Computed values

SmMg2H7(101) slab (#92), terminated by H (out of Mg2H3) over MgH (out of Mg2H3), Mg, a half-occupied layer of H and H, from the bulk band edges by r2SCAN (remark: 4f levels left out) -> E_vac − E_VBM 4.98 eV
Rh2O3(II)-type aluminum oxide(001) slab, terminated by a half-occupied layer of O over O and Al, from the bulk band edges by HSE06 -> E_vac − E_VBM 9.21 eV
ordered Mg0.5Hg0.5S(01-18) slab (#160), terminated by MgS (out of MgHgS2) over MgHgS2, from the bulk band edges by r2SCAN -> E_vac − E_VBM 6.16 eV
HgCd3Te4 (P-43m), (210) surface, ending in half a plane of Cd over half a plane of Te, Cd (out of HgCd) and 2 Te, from the bulk band edges by HSE06 -> E_vac − E_VBM 5.37 eV
La3SbS6(010) slab (#36), terminated by Sb over 2 S, S and 3 La, from the bulk band edges by r2SCAN+rVV10 -> E_vac − E_VBM 5.55 eV
lead(II,IV) oxide(110) slab (#55), terminated by O over 2 Pb, from the bulk band edges by HSE06 -> E_vac − E_VBM 5.55 eV
Sr2ScO3F (P4/nmm), (101) surface, ending in O (out of ScO) over Sc (out of ScO) and OF, from the bulk band edges by HSE06 -> E_vac − E_VBM 5.40 eV
LiBrO4·H2O(10-1) slab (#15), terminated by O over BrO2H, from the bulk band edges by r2SCAN -> E_vac − E_VBM 8.95 eV
C14H12CdN8S2 (P-1), (011) surface, ending in H (out of HN) over H (out of CH), H, C (out of CS) and H, from the bulk band edges by HSE06 -> E_vac − E_VBM 6.31 eV
Bi6ZnO8(SO4)2(100) slab (#5), terminated by O over O, from the bulk band edges by r2SCAN -> E_vac − E_VBM 6.06 eV
ordered Mg0.5Zn0.5Se(100) slab (#115), terminated by MgSe over ZnSe, from the bulk band edges by HSE06 -> E_vac − E_VBM 6.35 eV
Ba4MgSi2N6(010) slab (#70), terminated by N over Ba4MgSi2N4, from the bulk band edges by HSE06 -> E_vac − E_VBM 3.13 eV